DFT results

reaction Ru(C6H6)(chd)* → Ru(chd)* + C6H6* on Ru(10-15) precovered with 5.9 O per nm², 1.69 nm² cell, chd: 1,3-cyclohexadiene / harmonic transition-state theory on RPBE//rev-vdW-DF2 (remark: the layer rearranges into a higher form than its reference, and a lower one may exist; the search may have missed a lower arrangement of the layer; may be too fast, as any rise to the separated fragments isn't counted) / log10(reaction probability per collision from the gas) at 300 °C, site blocking by the layer ignored -6.4
Mo((CH3)3CN)2Cl2* → Mo((CH3)3CN)2Cl* + Cl* on Mo(110) with 14.3 Al nm⁻² preadsorbed, 1.75 nm² cell / harmonic transition-state theory on rev-vdW-DF2 (remark: this method missed its lab check on clean surfaces' barriers; may be too fast, as any rise to the separated fragments isn't counted) / log10 of the reactive sticking probability at 300 °C 0.0